DFT results

* niobium vanadium oxide (NbV2O6) (Cmcm, No. 63): r2SCAN+U density ρ 3.83 g/cc, formation energy with respect to competing phases 219 meV atom⁻¹